First-principles data

When polar orthorhombic (Pca21) ZrO2 with Ga on 6.25% of the cation sites and compensating vacancies on 1.56% of the O sites ((001) film at -2% biaxial strain, one quasi-random Zr30Ga2O63 cell) is calculated with r²SCAN+rVV10, the mean bond length around Ga is 1.964 angstrom.